First-principles data

crystal, space group, system, functional, result
ZnPd₂V, No. 123, -, DFT (r2SCAN), "density of states within about 0.2 eV of the Fermi energy 0.608 states/eV per atom; average Fermi velocity 4.231 10⁵ m/s; directionally averaged bare plasma frequency 5.000 eV; basal-plane Drude plasma energy ħω_p 4.872 eV; ħω_p,c 5.248 eV; ρ × λ (directional average) 10.19 10⁻¹⁶ Ω m²"
ordered PtS₀.₅Se₁.₅, No. 8, at 6 GPa, rSCAN, density of states within about 0.2 eV of the Fermi energy 0.181 states/eV per atom
Pt₂YSr, No. 38, on the lattice of CaYPt2, SCAN+rVV10, density of states within about 0.2 eV of the Fermi energy 0.430 states/eV per atom; average Fermi velocity 5.175 10⁵ m/s
Cu2HgSnSTe3, Cm, at 4.5 GPa, optB88-vdW, density of states within about 0.2 eV of the Fermi energy 0.064 states/eV per atom
GaIn₂NAs₂, No. 156, -, DFT (LDA), density of states within about 0.2 eV of the Fermi energy 0.108 states/eV per atom
AgTi₂, No. 139, -1% uniaxial strain along [100], GAM, density of states within about 0.2 eV of the Fermi energy 0.814 states/eV per atom; average Fermi velocity 2.905 10⁵ m/s; E_strained − E_unstrained 1.266 meV per atom; uniaxial tensile stress (negative in compression) -1.149 GPa
PdRh, No. 123, on the lattice of RhNi, r²SCAN+SOC, density of states within about 0.2 eV of the Fermi energy 1.156 states/eV per atom
Al₃PtSr, No. 107, -, sX-LDA, density of states within about 0.2 eV of the Fermi energy 0.389 states/eV per atom
CdZnZrLa, No. 139, -, DFT-PBEsol, density of states within about 0.2 eV of the Fermi energy 0.916 states/eV per atom; Voigt–Reuss–Hill shear modulus 22.20 GPa; modulus of elasticity (Hill average) 60.50 GPa; elastic stiffness coefficient c11 121.3 GPa; elastic stiffness coefficient c12 25.01 GPa; elastic stiffness coefficient c13 69.77 GPa
ordered InP₀.₂₅Sb₀.₇₅, No. 156, on the lattice of In4AsSb3, vdW-DF, density of states within about 0.2 eV of the Fermi energy 0.076 states/eV per atom
ZnCu₂Au, No. 123, -, r²SCAN+SOC, density of states within about 0.2 eV of the Fermi energy 0.286 states/eV per atom; average Fermi velocity 9.354 10⁵ m/s
RuPt, P-3m1, -, MS-B86bl, density of states within about 0.2 eV of the Fermi energy 1.266 states/eV per atom; average Fermi velocity 3.967 10⁵ m/s
RuNb₂, No. 164, at 6 GPa, r²SCAN+D3(BJ), density of states within about 0.2 eV of the Fermi energy 0.430 states/eV per atom
NiPS, P3m1, -, DFT (LDA), density of states within about 0.2 eV of the Fermi energy 0.444 states/eV per atom; average Fermi velocity 6.240 10⁵ m/s
Sn₂Cd₃Te₅, No. 12, -, rev-vdW-DF2, density of states within about 0.2 eV of the Fermi energy 0.223 states/eV per atom
AuRu₂Y₃, No. 123, -, rMGGAC, density of states within about 0.2 eV of the Fermi energy 0.501 states/eV per atom